crystal	space group	method	E_form [eV/atom]
InAlSn3N4	P3m1, no. 156	r²SCAN+rVV10	-0.33
Ru2P2Se	P21/c, no. 14	r²SCAN+rVV10	-0.58
SrNiAlSi2	P4/nmm, no. 129	r²SCAN	-0.48
ordered Ga0.5Al0.5I2	P21/c, no. 14	HSE06	-0.69
MgNpRuO6	Pmmn	r²SCAN	-2.41
BaCr2RuO6	Ama2, no. 40	r²SCAN+U	-2.22
ZrTa5C2	Pm, no. 6	r²SCAN	-0.49
ordered W0.5Mo1.5N3	P63/mcm, no. 193	r²SCAN	-0.57
CuCoAuSe3	P21/m	r²SCAN+rVV10	-0.22
Ga2RuO5	C2/c, no. 15	r²SCAN	-1.72
BaMnFeS4	C2/m	r²SCAN	-0.97
ordered Ba0.4Ca0.6O	C2/m, no. 12	r²SCAN	-2.98
PtAu2CrO6	Pc	r²SCAN+U	-0.90
AgAlTi2O6	C2/m	r²SCAN	-2.84
Y6Rh5Cu	Cmmm, no. 65	r²SCAN	-0.76
YBO3	Pnma, no. 62	r²SCAN	-2.94
Sc4Fe2NiBe	R-3m, no. 166	GGA-PBEsol	-0.21
G-phase Ti6Co16Si7	-	r²SCAN	-0.53
Ca3DyAlTi3O12	Pc	B3LYP	-3.49
Ca5MgMn2As2F10	R-3m, no. 166	r²SCAN+U	-3.24
MgBeAl4Si2N8	P1, no. 1	r²SCAN	-1.47
CsNa5Te3	P42/mnm, no. 136	HSEsol	-0.98
Fe2Ni2Ir	C2/m, no. 12	r²SCAN	-0.10
ZrNiCu2	P21/c	r²SCAN	-0.27